Calculated properties

the reaction Rh(EtCp)(cod)* → Rh(cyclo[CH2CH2CHCHCH2CHCHCH])(EtCp)* + H* on Rh(111) precovered with 5.7 CO per nm² (1.57 nm² cell, cod: 1,5-cyclooctadiene) was studied in harmonic transition-state theory on r2SCAN+rVV10//rev-vdW-DF2 (remark: the same calculation in rev-vdW-DF2 missed its lab check on clean surfaces' barriers; the barrier may be too high, as the path starts above the reactants' lowest state; the slab's lower magnetic state isn't used; may be too fast, as any rise to the separated fragments isn't counted), where its log10 of the forward rate constant in s⁻¹ (200 °C) equals 4.2, its log10 of the forward rate constant in s⁻¹ (300 °C) equals 5.8 and its log10 of the forward rate constant in s⁻¹ (400 °C) equals 7.0.
the reaction H2O* → OH* + H* on Ir(111) precovered with 3.1 acac per nm² (1.61 nm² cell, acac: acetylacetonate) was studied in harmonic transition-state theory on r2SCAN+rVV10//rev-vdW-DF2 (remark: the same calculation in rev-vdW-DF2 missed its lab check on clean surfaces' barriers; the layer rearranges into a lower form than its reference; the layer has a lower arrangement that the search missed; the barrier may be too high, as the path starts above the reactants' lowest state; counts from the reactant's rearranged layer; the top may be too high, as its layer is in a higher form than the reactant's; the search may have missed a lower arrangement of the layer), where its log10 of the forward rate constant in s⁻¹ (200 °C) equals 3.6, its log10 of the forward rate constant in s⁻¹ (300 °C) equals 5.3 and its log10 of the forward rate constant in s⁻¹ (400 °C) equals 6.5.
the elementary step H2O* → OH* + H* on (CH3)3CN-covered Mo(321) with 3.0 preadsorbed (CH3)3CN per nm² (1.67 nm² cell) was studied in harmonic transition-state theory on optB88-vdW//rev-vdW-DF2 (remark: the same calculation in rev-vdW-DF2 missed its lab check on clean surfaces' barriers; the layer rearranges into a lower form than its reference; the layer has a lower arrangement that the search missed; counts from the reactant's rearranged layer; the top may be too high, as its layer is in a higher form than the reactant's; the search may have missed a lower arrangement of the layer), where its log10 of the forward rate constant in s⁻¹ (200 °C) equals 10.0, its log10 of the forward rate constant in s⁻¹ (300 °C) equals 10.5 and its log10 of the forward rate constant in s⁻¹ (400 °C) equals 10.8.
Within harmonic transition-state theory on rev-vdW-DF2, the reaction chd* → cyclo[CH2CHCHCHCHCH]* + H* on Ru(0001) precovered with 2.9 tmm per nm² (1.02 nm² cell, chd: 1,3-cyclohexadiene, tmm: trimethylenemethane) (remark: this method missed its lab check on clean surfaces' barriers; may be too fast, as any rise to the separated fragments isn't counted) is found to have a log10 of the forward rate constant in s⁻¹ (200 °C) of 2.0, a log10 of the forward rate constant in s⁻¹ (300 °C) of 3.3, a log10 of the forward rate constant in s⁻¹ (400 °C) of 4.2 and a log10 of the reaction probability per collision from the gas (300 °C, if the layer doesn't block it) of -9.5.